Calculated properties

r2SCAN+rVV10 run on C₁₀H₁₄CoN₄O₈ in #2 finished: principal component of the electric field gradient at the cobalt site = -18.0 ×10²¹ V/m², cobalt electric field gradient (EFG) asymmetry parameter = 0.36, Co quadrupolar coupling magnitude = 183 MHz, max. NQR freq. (Co) = 38.7 MHz
r2SCAN+rVV10 run on BiSnAs₂ in #166 finished: principal component of the electric field gradient at the tin site = 0.89 ×10²¹ V/m², tin electric field gradient (EFG) asymmetry parameter = 0.00, principal component of the electric field gradient at the bismuth site = -0.59 ×10²¹ V/m², bismuth electric field gradient (EFG) asymmetry parameter = 0.00, Bi quadrupolar coupling magnitude = 6.05 MHz, max. NQR freq. (Bi) = 1.01 MHz